At the transition-state theory on RPBE//r2SCAN+rVV10 level, the etch step (*CH2)(*O)2SiF + H(g) → (*CH2)(*O)SiHF + *O• (H• breaking the Si-O back bond, from the Si side; CH2 in place of one of the site's O neighbours) on hydroxylated (101) face of α-cristobalite (SiO₂) bearing 4.9 Q³ silanols per nm² (A_cell = 1.63 nm²) (remark: r2SCAN+rVV10 missed its lab check on barriers; a lower path may exist; semilocal DFT tends to lower or remove radicals' barriers; the saddle may be that of another motion) shows a log10(r/s⁻¹) for barrier crossing per vacant site from the gas at 1 Torr and 25 °C of -28.1, a log10(r/s⁻¹) for barrier crossing per vacant site from the gas at 1 Torr and 250 °C of -13.9 and a log10(r/s⁻¹) for barrier crossing per vacant site from the gas at 1 Torr and 600 °C of -6.4.